Computed values

According to PET-OMat-S (machine-learned potential), N substituting for Si (site 2 of 4) in SnSi2 (space group P2/m) (1 in 16) has a substitutional energy of 0.82 eV.